First-principles data

According to optB88-vdW, Au3In2Bi2 [C2/m, no. 12] (remark: doubtful: it includes the strain energy of another functional's geometry) has an E_form of 0.03 eV per atom.
According to r2SCAN meta-GGA, Ta5Cu4Ge4 [I4/m, no. 87] has an E_form of -0.28 eV per atom.
According to DFT-LDA, PtGeSe [Pca21] (remark: doubtful: it includes the strain energy of another functional's geometry) has an E_form of -0.55 eV per atom.
At the HSE06 hybrid DFT level, ordered Hf0.7Zr0.3 [Immm, no. 71] (remark: doubtful: it includes the strain energy of another functional's geometry) shows an E_form of 0.07 eV per atom.